First-principles data

| crystal | space group | system | method | remark | result |
|---|---|---|---|---|---|
| monoclinic Rb3Cu8Se6 (rubidium copper selenide) | C2/m, monoclinic | crystal structure from r²SCAN, cell edges b, c, a in order of increasing length | LAK + Boltzmann transport with a constant mean free path | not checked against measurements | transverse orbital magnetoresistance Δρ/ρ (averaged over three axes, with field times mean free path at 100 T nm) 2.5 %; transverse orbital magnetoresistance Δρ/ρ (averaged over three axes, with field times mean free path at 1000 T nm) 58 %; longitudinal orbital magnetoresistance Δρ/ρ (averaged over three axes, with field times mean free path at 100 T nm) 2.2 %; longitudinal orbital magnetoresistance Δρ/ρ (averaged over three axes, with field times mean free path at 1000 T nm) 42 % |
| amorphous indium gallium zinc oxide with an atomic ratio of In:Ga:Zn = 10:1:1 | - | In atom (bonded to 6 O; to 5 O without the defect; 3.52 Å from the defect) at an O vacancy (charge +2; the missing O was bonded to 3 In; nearest metals In at 2.3 Å, In at 2.3 Å, In at 2.5 Å, In at 3.1 Å and In at 3.2 Å) | HSE06 on r²SCAN geometries | such values missed their lab check, which had only other elements; a learned potential made the glass | quadrupole coupling C_Q of ¹¹⁵In -115 MHz |